DFT results

Q: What does optB88-vdW give for the neutral V(In) defect (site 1 of 2) in In4Al3Sb7 (Imm2) (28-atom cell, μ_i = μ_i(pure element)) (remark: doubtful: it includes the strain energy of another functional's geometry)?
A: The formation energy is 2.0 eV.

Task: estimate the PET-OMat-S (machine-learned potential) result for the neutral V(Cr) defect in CrNi7 (Fm-3m) (Ni-rich limit, 32-atom supercell).
Answer: formation energy 1.2 eV

Q: What does r2SCAN+SOC give for the neutral V(Te) defect (site 2 of 2) in Sc6Si2Te3Se (P-1) (36-atom cell, μ_i = μ_i(pure element)) (remark: doubtful: it includes the strain energy of another functional's geometry)?
A: The formation energy is 3.8 eV.

Q: What does hybrid DFT (HSE06) give for the neutral Pd(Pt) defect in Ba8Pt2Pd3 (C2/m) (26-atom cell, μ_i = μ_i(pure element)) (remark: doubtful: it includes the strain energy of another functional's geometry)?
A: The formation energy is 0.5 eV.

Q: What does hybrid DFT (HSE06) give for the neutral V(Ti) defect in TaTi4C5 (I4/m) (30-atom cell, μ_i = μ_i(pure element)) (remark: doubtful: it includes the strain energy of another functional's geometry)?
A: The formation energy is 9.0 eV.

Task: estimate the PET-OMAD-S (machine-learned potential) result for the neutral V(Bi) defect (next to 4 Bi, 4 Ca and 4 Sn) in CaSn2Bi2 (Cmcm) (30-atom cell, μ_i = μ_i(pure element)) (remark: doubtful: it relaxed to a cell whose proportions differ from the given one's by over 8%).
Answer: formation energy 0.8 eV

Q: What does vdW-DF3-opt2 give for the neutral V(Sr) defect (next to 4 Rh and 4 Si) in Sr2Rh2GeSi (P4mm) (24-atom cell, μ_i = μ_i(pure element))?
A: The formation energy is 2.5 eV.

Task: estimate the DFT (r2SCAN) result for a neutral Si vacancy (site 2 of 3) in NbTi2Si3C6 (P3m1) (48-atom cell, from the pure elements).
Answer: formation energy 4.4 eV

Task: estimate the r2SCAN+rVV10 result for the neutral V(Te) defect in PdTe (palladium monotelluride) (R-3m) (Te-rich limit, 28-atom supercell) (remark: doubtful).
Answer: formation energy 1.6 eV

Task: estimate the hybrid DFT (HSE06) result for the neutral Mg(Zn) defect (site 1 of 2) in MgCdZn4O6 (P3) (36-atom cell, μ_i = μ_i(pure element)) (remark: doubtful: it includes the strain energy of another functional's geometry).
Answer: formation energy -2.4 eV

Task: estimate the DFT (PBEsol) result for the neutral V(O) defect in K2ScRuO6 (Fm-3m) (40-atom cell, μ_i = μ_i(pure element)) (remark: doubtful).
Answer: formation energy 1.7 eV

Task: estimate the DFT (PBEsol) result for the neutral H(i) defect in Ba2Rh (P-3m1) (Rh-rich limit, 36-atom supercell).
Answer: formation energy -0.8 eV

Q: What does DFT (LDA) give for a neutral Co-on-Ni antisite in NiCo2Te4 (I41/amd) (28-atom cell, from the pure elements) (remark: doubtful: it includes the strain energy of another functional's geometry)?
A: The formation energy is 0.5 eV.

Q: What does SevenNet-0 (machine-learned potential) give for the neutral V(Ta) defect (site 2 of 3) in Ta10Ga6C (P-31m) (34-atom cell, μ_i = μ_i(pure element))?
A: The formation energy is 0.4 eV.

Task: estimate the r2SCAN-L result for the neutral V(Ir) defect (site 2 of 3) in Y2Ir4GeSi3 (P-4m2) (30-atom cell, μ_i = μ_i(pure element)) (remark: doubtful: it includes the strain energy of another functional's geometry).
Answer: formation energy 2.3 eV

Task: estimate the rMS-RPBEl result for the neutral H(i) defect in C15 HfMo2 (Hf-rich limit, 24-atom supercell) (remark: doubtful: it includes the strain energy of another functional's geometry).
Answer: formation energy 0.0 eV